Simulation summary

We ran HSE06 on r2SCAN geometries on heavily doped InGaZnO$_4$ (R3m) in which 1.4×10²¹ lutetium atoms per cm³ replace 11.1% of the gallium atoms (crystal with separate Ga and Zn layers, neutral dopants in a periodic supercell, undoped r2SCAN lattice parameters, without SOC) (remark: not checked against measurements) and found that its number of mobile carriers per dopant in the bands of the host is 0.00, its calculated forbidden energy gap of the dopant-free host is 2.995 eV and its calculated E$_{LUMO}$ − E$_{HOMO}$ of the doped cell over the sampled k-points is 3.094 eV. When AlN (space group P63mc) with 1.39% Si occupancy of the Al sites (6.7×10²⁰ Si atoms per cm³) (neutral dopants repeated periodically, r2SCAN lattice constants of the undoped host, site symmetry m (C$_s$), SOC neglected) is calculated with TASK on r2SCAN geometries (remark: not checked against measurements; another form is close in energy, and other methods may prefer it; one dopant per cell can't show mixed charge states), the number of mobile carriers per dopant in the bands of the host is 0.00. When the P63mc phase of GaN incorporating 2.7×10²¹ Ca atoms per cm³ in place of 6.25% of its Ga atoms (neutral dopants arranged periodically, fixed undoped r2SCAN cell, without spin-orbit interaction) is calculated with HSE06 on r2SCAN geometries (remark: not checked against measurements; one dopant per cell can't show mixed charge states), the number of mobile carriers per dopant in the bands of the host is 0.00. We ran TASK on r2SCAN geometries on InAlP$_2$:Sn (P-4m2, [Sn] = 3.4×10²⁰ cm⁻³, 3.12% of Al sites) (ordered alloy, periodically repeated neutral dopants, lattice constants fixed at the undoped r2SCAN values, no SOC) (remark: not checked against measurements; one dopant per cell can't show mixed charge states) and found that its number of mobile carriers per dopant in the bands of the host is 0.00. We ran HSE06 on r2SCAN geometries on heavily doped InGaZnO$_4$ (R3m) in which 1.4×10²¹ lead atoms per cm³ replace 11.1% of the gallium atoms (crystal with separate Ga and Zn layers, neutral dopants in a periodic supercell, undoped r2SCAN lattice parameters, without SOC) (remark: not checked against measurements; one dopant per cell can't show mixed charge states) and found that its number of mobile carriers per dopant in the bands of the host is 0.00. We ran TASK on r2SCAN geometries on the P63mc phase of AlN incorporating 1.3×10²¹ Y atoms per cm³ in place of 2.78% of its Al atoms (neutral dopants arranged periodically, fixed undoped r2SCAN cell, without spin-orbit interaction) (remark: not checked against measurements) and found that its number of mobile carriers per dopant in the bands of the host is 0.00. We ran TASK on r2SCAN+rVV10 geometries on 2H-WSe2 (P63/mmc) with C on 2.08% of the Se sites (6.7×10²⁰ cm⁻³) (bulk layered crystal, periodic array of neutral dopants, at the undoped r2SCAN+rVV10 lattice, no spin-orbit coupling) (remark: not checked against measurements; one dopant per cell can't show mixed charge states) and found that its number of mobile carriers per dopant in the bands of the host is 0.00. We ran TASK on r2SCAN geometries on anatase-phase TiO$_2$ (space group I41/amd) with 3.12% of the Ti atoms replaced by Si (9.1×10²⁰ cm⁻³) (neutral dopants arranged periodically, fixed undoped r2SCAN cell, without spin-orbit interaction) (remark: not checked against measurements) and found that its number of mobile carriers per dopant in the bands of the host is 0.00.